Computed values

[PET-OMat-S (machine-learned potential)] Bi₂S₃ (bismuth(III) sulfide), sheet, -2% biaxial strain in its plane: energy relative to the unstrained cell = 3.515 meV/atom, mean in-plane stress, positive in tension = -0.686 N/m
[CHGNet 0.3.0 (machine-learned potential)] ordered Ga₀.₅Al₀.₅Sb (#6), +0.8% uniaxial strain along [010]: energy relative to the unstrained cell = 0.095 meV/atom, uniaxial stress, positive in tension = 0.098 GPa